Computed values

compound  symmetry  case  method  remark  E<sub>f</sub> [eV]
Y<sub>2</sub>Rh<sub>3</sub>Si  R-3m  neutral missing Si atom (v<sub>Si</sub>), 24 atoms per supercell, pure elements as reference  HSE06  doubtful: it includes the strain energy of another functional's geometry  3.8
CaNiSb2  P4/nmm  neutral Sb-on-Ni antisite, 32-atom cell, from the pure elements  MACE-MPA-0 (machine-learned potential)  -  1.7
Ca<sub>4</sub>MgAg<sub>3</sub>  P4/mmm  neutral O interstitial (O<sub>i</sub>), 32 atoms per supercell, pure elements as reference  LDA  doubtful: it includes the strain energy of another functional's geometry  -5.5
LaNi2GeN  C2/c  neutral Ge vacancy, 30-atom cell, from the pure elements  LDA  doubtful: it includes the strain energy of another functional's geometry  3.1
Na2AuSn3  P63/mmc  neutral Au-on-Na antisite (6-fold site), 24-atom cell, from the pure elements  PET-OMAD-S (machine-learned potential)  -  1.2
HfTiMoNi  F-43m  neutral Ni-on-Ti antisite (Ni<sub>Ti</sub>), 32 atoms per supercell, pure elements as reference  HSE06  doubtful: it includes the strain energy of another functional's geometry  1.9
Sc<sub>2</sub>Rh<sub>5</sub>P<sub>2</sub>  P4/mmm  neutral native Rh interstitial (Rh<sub>i</sub>), 36 atoms per supercell, pure elements as reference  PET-OMat-S (machine-learned potential)  -  2.1
Cs<sub>2</sub>SnBr<sub>4</sub>I<sub>2</sub>  I4/mmm  neutral I-on-Br antisite (I<sub>Br</sub>), 36 atoms per supercell, pure elements as reference  HSE06  doubtful: it includes the strain energy of another functional's geometry  0.5
RbTaSBr<sub>4</sub>  C2  neutral Br-on-S antisite (Br<sub>S</sub>), 28 atoms per supercell, pure elements as reference  LDA  doubtful: it includes the strain energy of another functional's geometry  -0.1
Zr4Co7Ge6  Im-3m  neutral Ge-on-Co antisite (6-fold site), 34-atom cell, from the pure elements  PBEsol  -  3.4
PtSeTe  C2/m  neutral Pt vacancy (next to 3 Se and 3 Te), 36-atom cell, from the pure elements  rVV10  -  1.7
LaZrCo10  Pmmm  neutral Co vacancy (site 3 of 5), 24-atom cell, from the pure elements  r2SCAN  doubtful: it includes the strain energy of another functional's geometry  1.2
Hf<sub>2</sub>TiGeO<sub>8</sub>  Pmmm  neutral missing Hf atom (v<sub>Hf</sub>) (site 1 of 2), 36 atoms per supercell, pure elements as reference  r2SCAN  doubtful  17.0
PdZn8  I4/mmm  neutral Zn vacancy (next to 2 Pd and 10 Zn), 27-atom cell, Zn-rich  HSE06  doubtful: it includes the strain energy of another functional's geometry  0.3
Cs<sub>3</sub>H<sub>2</sub>F  P-3m1  neutral missing Cs atom (v<sub>Cs</sub>) (next to 6 H), 24 atoms per supercell, pure elements as reference  LDA  doubtful: it includes the strain energy of another functional's geometry  3.1
Mg<sub>4</sub>SnSb  P4/mmm  neutral Sb-on-Sn antisite (Sb<sub>Sn</sub>), 48 atoms per supercell, pure elements as reference  r2SCAN  doubtful  0.3
Rb<sub>2</sub>HgC<sub>4</sub>N<sub>4</sub>  I4<sub>1</sub>/amd  neutral C-on-N antisite (C<sub>N</sub>), 44 atoms per supercell, pure elements as reference  r²SCAN+rVV10  -  5.0
Ta<sub>3</sub>W<sub>5</sub>C<sub>3</sub>N<sub>5</sub>  Pm  neutral missing N atom (v<sub>N</sub>) (site 1 of 5), 32 atoms per supercell, pure elements as reference  PBEsol  -  1.6
Nb<sub>4</sub>AuZnC<sub>2</sub>  P-6m2  neutral missing Nb atom (v<sub>Nb</sub>) (site 2 of 2), 32 atoms per supercell, pure elements as reference  r²SCAN+SOC  doubtful: it includes the strain energy of another functional's geometry  3.8
Mg3ZnSn2O8  Imm2  neutral O vacancy (next to 1 Mg, 2 Sn and 1 Zn), 28-atom cell, from the pure elements  PBEsol  -  4.4
NiSn<sub>2</sub>  Fm-3m  neutral missing Ni atom (v<sub>Ni</sub>), 24-atom simulation cell, Ni-rich chemical potentials  r2SCAN  -  0.9
Mg<sub>2</sub>CdZnTe<sub>4</sub>  R3m  neutral Te-on-Cd antisite (Te<sub>Cd</sub>), 32 atoms per supercell, pure elements as reference  PBEsol  -  2.3
NaLuPd<sub>6</sub>O<sub>8</sub>  Pm-3  neutral native Pd interstitial (Pd<sub>i</sub>), 32 atoms per supercell, pure elements as reference  HSE06  doubtful: it includes the strain energy of another functional's geometry  4.2
CrSnO<sub>4</sub>  I-4m2  neutral native Cr interstitial (Cr<sub>i</sub>), 30 atoms per supercell, pure elements as reference  r2SCAN  doubtful  -3.6